First-principles data

a free-standing (101) film of 8 cation layers cut from tetragonal (P42/nmc) HfO2, indexed on a 3.6 × 3.6 × 5.2 Å cell, bare by r²SCAN+rVV10 (remark: not checked against measurements) => surface stress along the cell's 7.13 Å edge (positive if tensile) 5.99 N/m, surface stress perpendicular to the cell's 7.13 Å edge (positive if tensile) 5.14 N/m, magnitude of the shear surface stress along the cell's 7.13 Å edge 0.03 N/m